Computed values

1. La₂Ni₅Ga₅ in Amm2: PBE magnetic moment per atom 0.00 μ_B/atom
2. ordered K₀.₅Li₀.₅TaO₃ in R3, under 6 GPa pressure: PBEsol electron band mass 0.93 m_e
3. CuInBr4 in C2/m: GLLB-SC electron band mass 0.42 m_e
4. KScTi₂O₆ in Amm2, cell parameters taken from KScZr₂O₆: PBE electron band mass 2.32 m_e